{"formula": "W2Se3S", "case": "2D sheet, +4.8% biaxial strain in its plane", "xc": "DFT (r2SCAN)", "calculated VBM–CBM gap [eV]": 0.81}
{"formula": "Sn3GeO8", "sg": "R-3", "xc": "MACE-MPA-0 (machine-learned potential)", "lowest zone-center optical phonon frequency (negative if imaginary) [cm⁻¹]": 88.45}
{"formula": "Ge2N2O", "sg": "Cc", "xc": "DFT (PBEsol)", "calculated minimum direct energy gap [eV]": 2.665}
{"formula": "Ga4Al3As7", "sg": "Cm", "case": "+2.4% biaxial strain in the (100) plane, other dimensions held", "xc": "DFT (LDA)", "mh* (harmonic average over directions) [m0]": 0.109, "E(ε) − E(0) [meV atom⁻¹]": 14.32, "average in-plane normal stress (+ tensile, − compressive) [GPa]": 4.045}
{"formula": "ScInN2", "sg": "R-3m", "xc": "optB88-vdW", "lowest zone-center optical phonon frequency (negative if imaginary) [cm⁻¹]": 129.0}
{"formula": "xenotime YPO4", "xc": "DFT (LDA)", "E_f [eV per atom]": -3.36}
{"formula": "AlTaO4", "sg": "I4_1md", "xc": "DFT (LDA)", "remark": "doubtful: it includes the strain energy of another functional's geometry", "ΔE relative to C2/m [meV atom⁻¹]": 10.88}
{"formula": "Mo2SeTe3", "sg": "P3m1", "case": "+1.6% uniaxial strain along [0001], other dimensions held", "xc": "rev-vdW-DF2", "E(ε) − E(0) [meV atom⁻¹]": 0.680, "uniaxial normal stress (compression negative) [GPa]": 0.664}
{"formula": "PbCdSe2", "sg": "Cm", "xc": "DFT (LDA)", "remark": "doubtful: it includes the strain energy of another functional's geometry", "E_f [eV per atom]": -0.32}
{"formula": "OsRhAl2", "sg": "Fm-3m", "xc": "PET-OMat-S (machine-learned potential)", "isotropic shear modulus μ (Hill approximation) [GPa]": 121.2, "Young's modulus (Voigt–Reuss–Hill average) [GPa]": 305.7, "C11 [GPa]": 370.0, "C12 [GPa]": 134.3, "C44 [GPa]": 123.5, "Poisson's ratio (Voigt–Reuss–Hill average)": 0.261}
{"formula": "Ti2Ta2NbVC6", "sg": "Amm2", "case": "-4.5% uniaxial strain along [001]", "xc": "DFT (PBEsol)", "mean atomic volume [Å^3/atom]": 10.0}
{"formula": "TiSSe", "sg": "P-3m1", "case": "on the lattice of SnSSe", "xc": "PBE+D3(BJ)", "average nearest-neighbour interatomic distance [Å]": 2.560, "⟨d⟩ from the Ti site to its 6 NNs [Å]": 2.560}
{"formula": "GeS", "sg": "R3m", "xc": "DFT (PBE)", "remark": "doubtful", "unit-cell edge length c [Å]": 10.03}
{"formula": "W3N8", "sg": "Cmmm", "xc": "DFT (PBEsol)", "DOS within ~0.4 eV of EF [states/eV per atom]": 0.776}
{"formula": "C14 Laves phase TiFe2", "xc": "DFT (r2SCAN)", "remark": "doubtful", "magnetization M [μ_B/atom]": 1.11}
{"formula": "CoCuAl2", "sg": "P4/mmm", "xc": "DFT (PBEsol)", "mean atomic volume [Å^3/atom]": 12.1}
{"formula": "InB3N4", "sg": "P-43m", "xc": "DFT (LDA)", "static k value": 12.7}
{"formula": "2H-SiC", "sg": "P63mc", "case": "started as wurtzite", "xc": "HSE06@PBE", "calculated VBM–CBM gap [eV]": 3.20, "measured": "band gap 3.2 eV (2H)"}
{"formula": "Al2O3", "sg": "R3m", "case": "+0.75% biaxial strain in the (0001) plane", "xc": "SevenNet-l3i5 (machine-learned potential)", "lowest zone-center optical phonon frequency (negative if imaginary) [cm⁻¹]": 213.3}
{"formula": "antiperovskite Ti3InN", "xc": "DFT (PBEsol)", "remark": "without LO-TO splitting", "maximum zone-center phonon frequency (no LO-TO splitting) [cm⁻¹]": 598}
{"formula": "MnCl2", "sg": "C2/m", "case": "+2.4% biaxial strain in the (001) plane", "xc": "DFT (LDA)", "calculated VBM–CBM gap [eV]": 1.55}
{"formula": "In2AlGaO6", "sg": "R3", "case": "-1% biaxial strain in the (0001) plane", "xc": "DFT (PBE)", "lattice constant a [Å]": 5.212, "unit-cell edge length c [Å]": 13.90, "theoretical density [g/cm^3]": 6.433, "average nearest-neighbour interatomic distance [Å]": 1.966, "d_min(Ga–first shell) [Å]": 1.957, "longest Ga bond length in the first coordination shell [Å]": 2.126}
{"formula": "WReS2Se2", "sg": "P3m1", "xc": "DFT (PBE)", "DOS within ~0.4 eV of EF [states/eV per atom]": 0.417}
{"formula": "IrRh", "sg": "P-3m1", "case": "on the lattice of IrPt", "xc": "vdW-DF-cx", "calculated VBM–CBM gap [eV]": 0.00}
{"formula": "LaTaO4", "sg": "P-4m2", "case": "on the lattice of YTaO4", "xc": "GW (G0W0 from PBE)", "calculated VBM–CBM gap [eV]": 2.67}
{"formula": "SiSn", "sg": "P-3m1", "xc": "MACE-MPA-0 (machine-learned potential)", "E_f [eV per atom]": 0.15}
{"formula": "CaNdZnTaO6", "sg": "F-43m", "case": "on the lattice of SrNdZnTaO6", "xc": "LAK", "magnetization M [μ_B/atom]": 0.32}
{"formula": "ThTc2Si2", "sg": "I4/mmm", "case": "-1.6% biaxial strain in the (001) plane", "xc": "DFT (r2SCAN)", "lowest zone-center optical phonon frequency (negative if imaginary) [cm⁻¹]": 84.30}
{"formula": "SbAlPAs", "sg": "P3m1", "xc": "DFT (r2SCAN)", "calculated minimum direct energy gap [eV]": 0.772}
{"formula": "MoSeTe", "case": "sheet, +4.8% biaxial strain in its plane", "xc": "DFT (PBEsol)", "lowest zone-center optical phonon frequency (negative if imaginary) [cm⁻¹]": 133.5}
{"formula": "Li8VO6", "sg": "R-3", "case": "+0.75% biaxial strain in the (0001) plane", "xc": "CHGNet 0.3.0 (machine-learned potential)", "mean atomic volume [Å^3/atom]": 8.6}
{"formula": "CuCo2O4", "sg": "R3m", "case": "+3% uniaxial strain along [0001], other dimensions held", "xc": "DFT (PBEsol)", "average nearest-neighbour interatomic distance [Å]": 1.903, "d_min(Cu–first shell) [Å]": 1.946, "longest Cu bond length in the first coordination shell [Å]": 2.029}